DFT results

Q: What does r2SCAN meta-GGA give for a doubly H-occupied O vacancy in a-InGaZnO₄ (quench rate 3×10¹² K/s) (avg. over sites) (remark: a learned potential made the glass; not checked against measurements; the RPA puts such levels lower in energy)?
A: The (2+/0) level's depth below the conduction band minimum is -0.72 eV and the trap depth below E_C of the (+2/0) level, after any downhill migration hop in each charge state is -0.67 eV.

Task: estimate the r2SCAN meta-GGA result for Ru (space group P6₃/mmc, No. 194) (one-dimensional strain normal to (0001), laterally clamped) (remark: not checked against measurements; approximate; only a few wavevectors were tested).
Answer: Cauchy stress at the first lattice instability (soft-phonon type) 36.9 GPa and nominal tensile strain at the onset of instability 7.2 %

Q: What does r2SCAN meta-GGA give for an O atom (bonded to 4 Zn; to 5 Zn without the defect; 2.62 Å from the defect) at an O vacancy holding one H (charge +1; as H on metal; the missing O was bonded to 4 Zn; nearest metals Zn at 2.0 Å, Zn at 2.1 Å, Zn at 2.2 Å, Zn at 2.6 Å and Zn at 3.6 Å) in amorphous In-Zn oxide (In:Zn = 1:5) (remark: not checked against measurements; a learned potential made the glass; includes a lasting rearrangement of the glass; without the cell's charged background, about 0.2 eV higher per unit of positive charge; with the core hole its sign may differ)?
A: The O 1s binding energy shift without final-state effects, relative to the O average in the defect-free film is 0.16 eV and the initial-state O 1s core-level binding energy shift relative to the same atom in the defect-free structure is -0.04 eV.

Task: estimate the scalar-relativistic r2SCAN result for an isolated pair of neutral Sb and W atoms (lowest electronic state found, relative to the separate atoms) (remark: not checked against measurements; lacks spin-orbit coupling, which matters here).
Answer: E_int at R = 1.1 Å 189.4 eV, E_int at R = 1.2 Å 124.7 eV, E_int at R = 1.3 Å 82.52 eV, E_int at R = 1.4 Å 54.72 eV, E_int at R = 1.5 Å 36.11 eV and E_int at R = 1.6 Å 23.02 eV

Q: What does r2SCAN meta-GGA give for wurtzite AlN alloyed with Mg and Ge at 12.5% and 12.5% of the cation sites, respectively (σ = 0, single SQS configuration, Al₃₆Mg₆Ge₆N₄₈)?
A: The v_L along c at constant D is 10.17 km s⁻¹.

Task: estimate the HSE06 ΔSCF on r2SCAN geometries result for an O atom (of a hydroxyl; neighbours Ga at 1.99 Å (which has 5 O), Ga at 2.02 Å (4 O), In at 2.43 Å (5 O); H at 0.971 Å; 0.97 Å from the defect) at an O vacancy holding two H (charge +2; as one H on metal and a hydroxyl; the missing O was bonded to 2 In, 1 Ga and 1 Zn; nearest metals Ga at 1.7 Å, In at 2.2 Å, Zn at 2.6 Å, In at 2.7 Å and Ga at 3.7 Å) in amorphous 1:3:2 indium-gallium-zinc oxide (remark: a learned potential made the glass; without the cell's charged background, about 0.2 eV higher per unit of positive charge).
Answer: O 1s BE shift vs. mean O BE of the defect-free film 2.38 eV

Q: What does HSE06 hybrid DFT give for C14 MgIr₂ (structure optimized with r2SCAN)?
A: The average Fermi velocity is 5.80 ×10⁵ m/s.

Q: What does a collision-limit estimate on ωB97M-V//PBE0-D3(BJ) give for the gas-phase reaction Cu(hfac)(py) → Cu(hfac) + pyridine (hfac: hexafluoroacetylacetonato, py: pyridine) (remark: not checked against measurements)?
A: The common logarithm of an upper bound on the high-pressure-limit rate constant in s⁻¹ at 200 °C is 2.1, the common logarithm of an upper bound on the high-pressure-limit rate constant in s⁻¹ at 300 °C is 5.0 and the common logarithm of an upper bound on the high-pressure-limit rate constant in s⁻¹ at 400 °C is 7.0.

Q: What does optB88-vdW//r2SCAN+rVV10 give for the reaction Mo(NMe2)3* + H2 → MoH(NMe2)2* + HNMe2 on amorphous Al2O3 with 7.2 OH per nm², carrying the product of O-H* + Mo(NMe2)4 → O-Mo(NMe2)3* + HNMe2 (1.11 nm² cell) (remark: not checked against measurements; a structure isn't fully relaxed; one patch of a glass that a learned potential made; the path was followed in a higher electronic state; the precursor's own reaction is doubtful; the slab has a lower form)?
A: The energy of the adsorbed products relative to the separated reactants is -0.31 eV.

Q: What does PBE0-D3(BJ) on r2SCAN+rVV10 geometries give for the reaction Si-C + NH3 → Si-NH2 + H-C of one molecule with one Si-C bond in amorphous SiOCN with 11% H (modelled as Si40O40N18C10H14) (at one 1.84 Å bond picked as typical, with the attacked Si bonded to 1 O and 3 C, and the leaving C to 2 H and 2 Si at angles of 105°, 109° and 114° to the bond) (remark: not checked against measurements; the glass is a bond-switching model; other bonds change too)?
A: The energy of the unreacted molecule adjacent to the bond vs. the isolated molecule and guest-free glass is -0.60 eV.

Q: What does ωB97M-V without VV10//ωB97X-D3(BJ) give for gaseous Ru(dmae) (name: (2-dimethylaminoethoxo)ruthenium) (remark: a ground state's spin is unsure)?
A: The electric dipole moment is 4.38 D.

Q: What does RPBE//rev-vdW-DF2 give for the surface reaction CFCOH_ads → CFCO_ads + H_ads on single-crystal Cu(111)?
A: The activation energy (E_a) relative to the adsorbed reactant state is 1.49 eV and the apparent activation barrier, referenced to the gas-phase reactant is -0.35 eV.

Task: estimate the r2SCAN meta-GGA result for a vacancy–Sn defect pair (v_O–Sn_Si) in quartz (SiO₂) (space group P3₂21, No. 154) (total magnetization (μB): 1 for q = +1, 0 for q = 0) (remark: one charge is never the lowest (negative U); from an extrapolated curve; such values missed their lab check).
Answer: Franck–Condon shift d_FC in charge state +1, from the geometry of charge state 0 1.77 eV

Q: What does r2SCAN meta-GGA give for an O atom (bonded to 1 In and 3 Zn; 3.94 Å from the defect) at an O vacancy holding one H (charge +1; as H on metal; the missing O was bonded to 1 In and 3 Zn; nearest metals Zn at 1.9 Å, In at 2.1 Å, Zn at 2.3 Å, Zn at 2.8 Å and Zn at 3.2 Å) in non-crystalline In-Zn oxide of metal composition In:Zn = 1:3 (remark: not checked against measurements; a learned potential made the glass; without the cell's charged background, about 0.2 eV higher per unit of positive charge; with the core hole its sign may differ)?
A: The O 1s binding energy shift without final-state effects, relative to the O average in the defect-free film is 0.02 eV and the initial-state O 1s core-level binding energy shift relative to the same atom in the defect-free structure is 0.01 eV.

Task: estimate the r2SCAN with HSE06 band edges result for As incorporated on the O sublattice (As_O) in tetragonal BaTiO₃ (site 1b, first shell 2 × Ti at 2.05 Å on average, in the dopant's best-case growth limit, with As at -0.18 eV and O at -4.18 eV versus their elemental reference phases) (remark: the perfect host is probably unstable at 0 K; not checked against measurements).
Answer: formation energy at the VBM for charge state +4 -4.00 eV, formation energy at the VBM for charge state +3 -2.58 eV, formation energy at the VBM for charge state +2 -0.14 eV, formation energy at the VBM for charge state +1 2.08 eV, formation energy at the VBM for charge state 0 4.41 eV and formation energy at the VBM for charge state -1 6.77 eV

Q: What does PBEsol on r2SCAN+rVV10 geometries give for an unsupported 6-cation-layer (011) slab cleaved from ferroelectric o-HfO₂ (Pca21) (c-axis polarization, 37 Å² cell, 3 H₂O added to each surface, 1 H⁺ relocated from the positively poled to the negatively poled surface) (remark: not checked against measurements; some molecules are loosely bound and turn easily; sensitive to the arrangement of H)?
A: The E_vac at the face with positive polarisation charge referenced to E_vac at the face with negative polarisation charge is -0.26 eV.

Task: estimate the HSE06 hybrid DFT result for missing N atom near the interface of a Si₂N₂O film on Si(001) (4.3 Å into the amorphous Si2N2O from interface 1, total charge +1, reaction: among the atoms of the N vacancy + H2, a step that breaks Si-Si and H-H and forms N-Si, Si-H, Si-H and Si-H) (remark: one path at one site in one model; a more direct path may be much lower; the H2 is bound to the site; not checked against measurements).
Answer: barrier for the forward reaction 0.10 eV and activation energy of the reverse reaction 1.07 eV

Task: estimate the r2SCAN meta-GGA result for C on N's site at the I2 stacking fault on (0001) in AlN (space group P63mc) (charge -1).
Answer: Bader charge of C at the site nearest the fault plane -3.07 e, d_NN(C), site closest to fault plane 1.893 Å, Bader charge on C in the bulk-like region far from the fault -3.09 e and nearest-neighbor distance of C far from the fault 1.888 Å

Task: estimate the B2GP-PLYP-D3(BJ)//ωB97X-D3(BJ) result for gaseous Mn(CO)4 (name: tetracarbonylmanganese) (remark: a ground state's spin is unsure; spin-contaminated).
Answer: quartet–doublet electronic energy gap (E_Q − E_D) 0.47 eV

Task: estimate the DFT-LDA result for polar orthorhombic (Pca21) HfO2 with Ce on 6.25% of the cation sites ((111) film at 0% biaxial strain, one quasi-random Hf30Ce2O64 cell, single domain, axis 1 the long one and 3 along the polarization as counted from fluorite) (remark: not checked against measurements).
Answer: elastic constant C44 93 GPa, elastic constant C55 95 GPa and elastic constant C66 135 GPa

Task: estimate the scalar-relativistic r2SCAN result for a pair of neutral Cr and Rb atoms in vacuum (lowest state found, E_int/V_nn, with V_nn the nuclear repulsion energy) (remark: not checked against measurements).
Answer: screening function at an interatomic distance of 0.6 Å 0.0400, screening function at an interatomic distance of 0.7 Å 0.0280, screening function at an interatomic distance of 0.8 Å 0.0195, screening function at an interatomic distance of 0.9 Å 0.0136, screening function at an interatomic distance of 1 Å 0.00965 and screening function at an interatomic distance of 1.1 Å 0.00690

Q: What does binary-encounter-Bethe (BEB) theory on Hartree-Fock orbitals with an ωB97M-V threshold give for gaseous WOCl4(PMe3) (name: tetrachlorooxo(trimethylphosphine)tungsten) (remark: not checked against measurements; Hartree-Fock's electronic state may differ from DFT's)?
A: The ⟨σ_ion v⟩ for Maxwellian electrons at kT_e = 2 eV is 4.5e-16 m³/s, the ⟨σ_ion v⟩ for Maxwellian electrons at kT_e = 3 eV is 4.3e-15 m³/s, the ⟨σ_ion v⟩ for Maxwellian electrons at kT_e = 5 eV is 3.2e-14 m³/s and the ⟨σ_ion v⟩ for Maxwellian electrons at kT_e = 10 eV is 1.8e-13 m³/s.

Q: What does r2SCAN + Boltzmann transport with a constant relaxation time give for Ti₂TlC MAX phase (structure optimized with r2SCAN) (remark: this method missed its lab check on Hall coefficients for a constant mean free path; so anisotropic that a polycrystal's value can lie far from the mean)?
A: The ordinary Hall coefficient R_0 at 295 K in a weak field parallel to a (negative for electron-like carriers) is 0.355 ×10⁻¹⁰ m³/C, the normal Hall coefficient at 295 K in a weak magnetic field parallel to c (negative for n-type conduction) is 2.26 ×10⁻¹⁰ m³/C and the direction-averaged ordinary low-field Hall coefficient R_H at 295 K (negative for electrons) is 0.990 ×10⁻¹⁰ m³/C.

Q: What does rev-vdW-DF2 give for adsorbed BNB on Mo(110)?
A: The net Bader charge of the adsorbate is -1.20 e, the work function change upon adsorption at one adsorbate per 1.12 nm² is 0.13 eV and the highest harmonic vibrational frequency of the adsorbate is 1384 1/cm.

Q: What does RPBE//r2SCAN+rVV10 give for the reaction N-GaMe2* + NH3 → N-GaMe(NH2)* + CH4 (co-reactant's ligand exchange; following N-H* + GaMe3 → N-GaMe2* + CH4; the grafted Ga is bonded to one N and one NH2 of the surface) on β-Si₃N₄(0001) surface with 6.0 NH₂/nm² and 6.0 NH/nm² (surface cell area 1.50 nm²) (remark: not checked against measurements)?
A: The reactant adsorption energy (negative if bound) is -0.11 eV, the reaction energy with both reactants and products at infinite separation is -0.57 eV, the E_rxn at the most stable site found (separated products vs. separated reactants) is -0.81 eV, the energy of the adsorbed products relative to the separated reactants, before desorption is -0.48 eV and the ΔE_des of the gaseous product is -0.08 eV.

Q: What does rev-vdW-DF2 give for the reaction O2* → 2 O* on Ir(111) precovered with 1.2 (MeCp) per nm² (1.61 nm² cell)?
A: The O–O distance at the transition state (breaking bond) is 1.68 Å, the magnitude of the imaginary vibrational wavenumber at the saddle point, slab kept rigid is 376 1/cm, the net QTAIM charge on the adsorbate in the transition state is -0.94 e and the ZPE difference between transition state and initial state is -0.03 eV.

Task: estimate the ωB97M-V without VV10//ωB97X-D3(BJ) result for gaseous LaCl2(NMe2) (name: dichloro(dimethylamido)lanthanum) (remark: not checked against measurements).
Answer: mean static electronic polarizability volume α′ 16.3 Å³

Q: What does r2SCAN meta-GGA give for interstitial F in Ni2Si (space group Pnma) (remark: not checked against measurements)?
A: The formation energy relative to the most stable F site in the extreme Ni-rich limit, where a native defect has zero formation energy is 1.58 eV, the formation energy relative to the most stable F site in the extreme Si-rich limit, where a native defect has zero formation energy is 1.86 eV and the formation energy relative to the most stable F site, at the midpoint of the chemical potential range is 1.30 eV.

Task: estimate the DFT-LDA result for Sn:ZrO₂, monoclinic P21/c, with Sn on 6.25% of cation sites and uncompensated V_O on 1.56% of O sites (σ = 0, single SQS configuration, Zr₃₀Sn₂O₆₃) (remark: not checked against measurements).
Answer: shortest lattice parameter of the pseudocubic cell 5.071 Å, intermediate pseudocubic lattice constant 5.186 Å and longest pseudocubic lattice constant 5.240 Å

Q: What does B2GP-PLYP-D3(BJ)//ωB97X-D3(BJ) give for the gas-phase dissociative electron attachment e⁻ + IrCp(CO)(PH3) → IrCp(CO)⁻ + PH3 (remark: not checked against measurements)?
A: The thermochemical threshold E_th(0 K) is 1.02 eV.

Q: What does r2SCAN-D4//rev-vdW-DF2 give for solid Co(C6H12N3S2)3 (C6H12N3S2 has SMILES CN(C)C(=S)N=C([S-])N(C)C) (molecular crystal, space group Pca21, 4 formula units per primitive cell) (remark: the same calculation in rev-vdW-DF2 missed its lab check on differences between like compounds)?
A: The static energy of sublimation ΔE_sub, phonons and molecular vibrations excluded is 219.0 kJ/mol, the ΔH_subl at T = 298 K is 211.9 kJ/mol and the change in D4 dispersion energy on sublimation (static, gas minus crystal) is 126.0 kJ/mol.

Task: estimate the r2SCAN+rVV10 result for one CO molecule in a-SiCN:H with 39 at.% H (modeled as Si₃₆N₂₂C₂₈H₅₄) (transition state at a single cell's bottleneck: centre to nearest atom of the empty glass 2.1 Å, shortest guest–glass separation O···H 2.32 Å) (remark: the glass is a bond-switching model; for the intact gas, which may also react with the glass).
Answer: highest harmonic vibrational wavenumber of the guest in the rigid glass 2150 1/cm, 2nd largest harmonic wavenumber of the guest species with the host immobilized 210 1/cm, 3rd highest harmonic eigenfrequency of the guest with the glass immobilised 150 1/cm, 4th highest harmonic vibrational wavenumber of the guest in the rigid glass 130 1/cm and 5th highest harmonic vibrational wavenumber of the guest in the rigid glass 70 1/cm